First-principles data

formula & symmetry & method & result \\
\hline
ScAsS2 & C2/c & PET-OMAD-S (machine-learned potential) & lowest optical phonon at the zone centre (negative if imaginary) -148.9 cm⁻¹ \\
Co$_{2}$Ir$_{2}$CuRu$_{2}$ & Pm, no. 6 & DFT-PBEsol & net moment 0.5 μB per atom \\